With HSE06 on r2SCAN geometries, we obtain for an O atom (bonded to 1 In, 1 Ga and 1 Zn; 3.76 Å from the defect) at interstitial H (charge +1; as a hydroxyl; nearest metals Ga at 2.5 Å, Zn at 2.7 Å, In at 2.9 Å, Ga at 3.0 Å and In at 3.0 Å) in a-InGaZnO4 (low density, 5.24 g/cc) (remark: such values missed their lab check; a learned potential made the glass) a quadrupole coupling C_Q of ¹⁷O of 4.86 MHz.